Computed values

According to PET-OMat-S (machine-learned potential), BaTlSb (space group P63mc) has a ΔH_f of -0.67 eV/atom. According to PET-MAD-S 1.6 (machine-learned potential), BaCa2Zn2Ga2 (11-20) (space group No. 166) (9.1 Å thick film) has a surface formation energy of 0.80 J m-2. At the HSE06 level, BaScAuTe3 (001) (space group No. 11) (9.6 Å thick film) shows an electron affinity (EA) of 3.74 eV. At the HSE12s level, LaOH (110) (space group No. 216) (7.9 Å thick film) shows an electron affinity (EA) of 0.86 eV. At the r2SCAN level, the v_Al^× defect in Ti2WAl (space group No. 123) (supercell size: 32 atoms) shows an average nearest-neighbor outward relaxation at the defect site of -0.024 Å and a largest atomic shift in the host crystal of 0.086 Å. According to HSE06, CaZn6Ge2 (space group P4/mmm) has a N(E) within ~0.4 eV of E_F of 0.218 states/eV per atom. At the PBEsol level, a neutral F vacancy (site 1 of 2) in post-perovskite NaZnF3 (space group Cmcm) (30-atom cell) shows a maximum local spin moment of 0.106 Bohr magnetons. At the r2SCAN level, a thin film exposing the (110) face of MgYPdAu (~12 Å thick, outermost Au replaced by Zn) shows a N(E) within ~0.2 eV of E_F of 0.602 states/eV per atom. At the r2SCAN level, the v_Sb^× defect in Sc5Si2Sb (space group No. 69) (supercell size: 32 atoms) shows a N(E) within ~0.4 eV of E_F of 1.155 states/eV per atom. At the r2SCAN level, the (10-10) surface of Sc2ZrO (space group P63/mmc) (8.2 Å film) shows a surface formation energy of 1.71 J m-2. According to PBEsol, In4PAsBi2 (space group Amm2) has a shear modulus (VRH average) of 17.19 GPa, a Hill-averaged Young's modulus of 45.77 GPa, a frequency of the highest optical mode at Γ in the computed cell of 265.4 cm-1, an isotropic Poisson ratio (VRH) of 0.331, a polycrystalline P-wave velocity of 3.268 km s⁻¹ and a transverse wave speed c_T in a polycrystalline solid of 1.642 km s⁻¹. According to r2SCAN, TiNi4 (110) (space group No. 87) (11.9 Å thick film) has a surface formation energy of 2.67 J m-2. According to PET-OMAD-S (machine-learned potential), Mg7CdGe4O16 (space group No. 10) (dopants on mutually distant sites) has a defect–defect interaction energy (negative if attractive) of 0.062 eV. According to r²SCAN+rVV10, the O_N defect (site 2 of 4) in InGa3Al2N6 (space group No. 25) (on 1 of 12 sublattice sites) (remark: doubtful: it includes the strain energy of another functional's geometry) has an energy of substitution of -1.24 eV. At the HISS level, Zr7TaAu2C4As2 (space group No. 8) (pair in the close arrangement) shows a N(E) within ~0.4 eV of E_F of 0.389 states/eV per atom. At the r2SCAN level, TiPt2Cu (100) (space group No. 139) (7.8 Å thick film) shows a surface formation energy of 2.50 J m-2. According to r2SCAN, InGa3Al2As6 (100) (space group No. 5) (6.1 Å thick film) has an ionization potential of 5.42 eV. According to HISS, a thin film exposing the (10-10) face of LaScPd2Ga2 (~12 Å thick, outermost Ga replaced by In) has a WF of 4.45 eV. According to HSE06, the P_Sb defect in RbKNaSb (space group No. 216) (on 1 of 8 sublattice sites) has a calculated maximum gap around the Fermi energy of 1.356 eV and a calculated highest occupied to lowest unoccupied eigenvalue gap of 1.356 eV. At the PBEsol level, a neutral Ti vacancy (6-fold site) in Ti3Nb3Si4 (space group Amm2) (30-atom cell, from the pure elements) shows a formation energy of 3.89 eV. According to r2SCAN, triuranium silicide (101) (space group No. 140) (9.7 Å thick film) has an average nearest-neighbor distance ⟨d_NN⟩ of 2.736 Å, a slab thickness between the outermost nuclei of 7.673 Å and a shortest interatomic contact of 2.601 Å. According to HSE06, Mg6YTi (space group No. 123) has a N(E) within ~0.4 eV of E_F of 0.479 states/eV per atom, a spin polarization around the Fermi energy of -11.02 % and a maximum local spin moment of 1.849 Bohr magnetons. According to PBEsol, the v_Ti^× defect in Ti2SnN (space group No. 194) (pure-element reservoirs, 32-atom supercell) has a formation energy of 2.43 eV. According to PET-OMat-S (machine-learned potential), MgCdZnTe3 (space group No. 8) (remark: without LO-TO splitting) has an ω_max(Γ) of 244 cm-1. At the PET-OMat-S (machine-learned potential) level, BaHfP2 (space group No. 12) shows a shear modulus (VRH average) of 44.84 GPa, a Hill-averaged Young's modulus of 111.8 GPa, an isotropic Poisson ratio (VRH) of 0.247, a polycrystalline P-wave velocity of 4.587 km s⁻¹, a transverse wave speed c_T in a polycrystalline solid of 2.659 km s⁻¹ and a Debye characteristic temperature from elastic data of 301.6 K. At the SevenNet-l3i5 (machine-learned potential) level, La3Co3Bi (space group No. 176) shows a shear modulus (VRH average) of 18.88 GPa, a Hill-averaged Young's modulus of 50.47 GPa, an elastic constant C11 of 72.76 GPa, an elastic constant C12 of 40.11 GPa, an elastic constant C13 of 35.05 GPa and an elastic constant C33 of 101.3 GPa. According to TM, the Te_As defect (site 3 of 7) in In6GaAs7 (space group No. 8) (on 1 of 21 sublattice sites) (remark: doubtful: it includes the strain energy of another functional's geometry) has an energy of substitution of 0.29 eV. According to PBEsol, calcium tungstate (space group No. 15) has a calculated maximum gap around the Fermi energy of 3.995 eV and a calculated highest occupied to lowest unoccupied eigenvalue gap of 3.995 eV. According to r²SCAN+D3(BJ), Sb substituting for Te (site 4 of 4) in TiGeTe4 (space group Cmc21) (1 in 24) has an energy of substitution of 0.69 eV. According to HSE06, the Cl_O defect in Ba2OsBiO6 (space group No. 148) (on 1 of 18 sublattice sites) (remark: not the ground state) has an energy of substitution of 1.88 eV. According to PBEsol, Mg3RhPt2 (10-10) (space group No. 164) (3.8 Å thick film) has a surface formation energy of 1.79 J m-2. According to rVV10, the Br_I defect in ZrVI6 (space group No. 162) (on 1 of 18 sublattice sites) (remark: not the ground state) has an energy of substitution of -0.42 eV.